First-principles data

hafnium germanate(100) surface in #65, 9.7 Å thin film by r2SCAN meta-GGA → mean nearest-neighbour distance 1.899 Å, film thickness (nucleus to nucleus) 9.103 Å, minimum interatomic distance 1.793 Å
In5P4As in R3m by GFN1-xTB (tight binding) → B0 64 GPa
CuNa5Sb2 in #166 by SevenNet-0 (machine-learned potential) → arithmetic mean of the Voigt and Reuss shear moduli 3.24 GPa, Young's modulus E in the Hill approximation 9.22 GPa, stiffness matrix element C11 32.53 GPa, stiffness matrix element C12 22.09 GPa, stiffness matrix element C13 8.21 GPa, stiffness matrix element C33 40.94 GPa
ordered MoS1.5Se0.5 in #156, neutral native Mo interstitial, periodic cell with 24 atoms by r2SCAN meta-GGA (remark: doubtful: the moment doesn't fit the electron count, so bands are partly filled on this k-mesh) → total spin magnetic moment of the cell 0.875 Bohr magnetons, highest spin moment of any atom 0.386 Bohr magnetons
MgO6Sn2Zn in #146 by RPBE → ΔEf -1.66 eV per atom
ordered Al0.5Ga0.5As(010) surface in #8, 11.9 Å thin film by DFT-LDA → E_surf 0.77 J m-2
Al4SSeTe2 in #156, neutral Al-site vacancy (site 1 of 4), 32-atom simulation cell, with respect to the elemental phases by PBE+D3(BJ) → formation energy 1.41 eV
Ta3SnS6 in P63/mcm, neutral Sn vacancy, 40-atom cell by DFT-LDA → near-Fermi-level density of states (DOS, window half-width ≈ 0.4 eV) 0.365 states/eV per atom
NbWO4 in P-421m, (100) surface, 7.4 Å film by DFT (PBEsol) → mean nearest-neighbour distance 1.933 Å, film thickness (nucleus to nucleus) 7.575 Å, minimum interatomic distance 1.863 Å
Al2B2N3P(010) surface in #8, 6.7 Å thin film by DFT (PBE) → E_surf 1.01 J m-2
zinc-blende Si0.5Ge0.5 in #216 by DFT (PBE) → atomic volume 22.0 Å³/atom
SSnTe in #156, freestanding sheet, 3 monolayers by r2SCAN meta-GGA (remark: doubtful) → vacuum work function 5.71 eV
H3LuO3 in #173, Sr on the Lu site, 1 in every 4 substituted by DFT (PBEsol) (remark: doubtful: the moment doesn't fit the electron count, so bands are partly filled on this k-mesh) → total spin magnetic moment of the cell 0.705 Bohr magnetons, highest spin moment of any atom 0.059 Bohr magnetons
WMo3S4Se4 in P3m1, As substituting for S (site 2 of 4), 25% As by HSE06 hybrid DFT (remark: doubtful) → total spin magnetic moment of the cell 0.042 Bohr magnetons, highest spin moment of any atom 0.036 Bohr magnetons
FeB-type hafnium monosilicide in #62, Zr on the Hf site, 1 in every 16 substituted by r2SCAN meta-GGA → substitutional energy -0.25 eV
AlCo2Ti in #123 by DFT (PBE) → atomic volume 12.5 Å³/atom
InN5Y4 in #71 by DFT (PBEsol) → unit-cell edge length a 3.412 Å, lattice constant b 4.831 Å, cell parameter along the c axis 16.89 Å, ρ 6.446 g/cm^3, mean nearest-neighbour distance 2.390 Å, minimum interatomic distance 2.375 Å
HgZnS2 in P3m1 by DFT (PBEsol) (remark: without LO-TO splitting) → highest-frequency Γ mode without LO–TO splitting 325 cm^-1
silicon dioxide, (001)-oriented film, roughly 9 Å in thickness, outermost O sites occupied by S by MS2 → EA 3.96 eV
Ag5PS4ICl in Pm by MACE-MPA-0 (machine-learned potential) → atomic volume 24.0 Å³/atom
cadmium(II) sulfide in #164 by DFT (PBE) → unit-cell edge length a 3.874 Å, cell parameter along the c axis 6.459 Å
C2NbV in #187 by PET-OMat-S (machine-learned potential) → ΔEf -0.38 eV per atom
C2SiZr(10-10) surface in #186, 8.5 Å thin film by HSE06@PBE → EA 2.67 eV
HfTi2 in C2/m, (100) surface, 10.6 Å film by r2SCAN+D3(BJ)-ATM+SOC → near-Fermi-level density of states (DOS, window half-width ≈ 0.2 eV) 1.192 states/eV per atom